Compound & Symmetry & Functional & Remark & Result \\
\hline
ClO$_2$F & Cc & r2SCAN+rVV10 & - & atomic volume 15.3 Å3/atom \\
Ru$_2$O$_5$ & C2/c & PBE0 & - & calculated smallest direct gap 1.90 eV; crystal density 6.35 g/cc \\
LiNi$_3$O$_6$ & R3 & r2SCAN+U & - & max. atomic moment 1.74 μB; magnetization 0.39 T \\
SrSnN$_2$ & I$\bar{4}$m2 & r2SCAN meta-GGA & - & atomic volume 15.5 Å3/atom \\
SrAgP & P63/mmc & DD-RSH-CAM with spin-orbit coupling & - & calculated band gap E$_g$ 0.82 eV \\
Sr$_2$GdRuO$_6$ & I4/m & r2SCAN meta-GGA & - & formation energy -2.67 eV per atom \\
BeNi$_2$F$_9$ & P1 & r2SCAN+U & - & formation energy -2.06 eV per atom \\
Rb$_3$TaTe$_5$ & P$\bar{6}$2m & r2SCAN+rVV10 & - & total magnetic moment per atom 0.00 μ_B/atom \\
TbAl3(BO3)4 & R32 & DFT (PBE) & 4f levels left out & calculated smallest direct gap 5.59 eV \\
Na$_3$NbSe$_4$ & P$\bar{4}$2$_1$c & DFT (PBE) & - & calculated smallest direct gap 1.31 eV \\
URhGa2 & Cmcm & r2SCAN meta-GGA & - & crystal density 11.01 g/cc; energy above the convex hull of competing phases 16 meV/atom; cohesive energy 4.75 eV per atom; D(E$_F$) 0.66 per eV per atom \\
Bi2O2ICl & P4mm & r2SCAN+rVV10 & - & formation energy -1.29 eV per atom \\